First-principles data

Q: What does DFT (r2SCAN) give for the (111) surface of Ba2Zn3Si (Fmmm, no. 69)?
A: The molecular NH3 adsorption energy (DFT, r2SCAN) is -0.59 eV.

Task: estimate the G0W0 with the Bethe-Salpeter equation (from r²SCAN) result for Cs2Li3GaO4 (Ibam, no. 72).
Answer: calculated optical gap E_opt from G_0W_0 plus the Bethe-Salpeter equation 5.86 eV, lowest direct excitonic transition energy from G₀W₀ and the Bethe–Salpeter equation 5.86 eV and calculated exciton binding energy included in the optical gap 0.74 eV

Task: estimate the r²SCAN, without spin-orbit coupling, over all directions result for Mg3N2 (magnesium nitride) (Ia-3, no. 206).
Answer: electron band mass 0.22 m0

Q: What does DFT (r2SCAN) give for the (311) surface of Fe2MoAl (Fm-3m, no. 225)?
A: The vacuum work function is 4.1 eV.

Q: What does hybrid DFT (HSE06) give for Ba3CdTa2O9 (barium cadmium tantalate) (P-3m1, no. 164)?
A: The magnetization M is 0.0 Bohr magnetons per atom.

Q: What does optB86b-vdW give for KNbOI4 (C2, no. 5)?
A: The crystal density is 4.80 g/cm^3 and the E_compound − E_competing phases is 12 meV/atom.

Task: estimate the DFT (r2SCAN) result for Al2SiTe (P-3m1, no. 164).
Answer: volume 27 Å^3/atom

Q: What does r²SCAN with independent particles and G0W0's gap, at 589 nm give for wolframite indium tantalate (gap: G0W0, wavelength: 589, thickness: 500)?
A: The n at 589 nm (for ħω < direct E_g) is 2.06 and the double refraction at 589 nm (if that is longer than the direct-gap wavelength) is 0.065.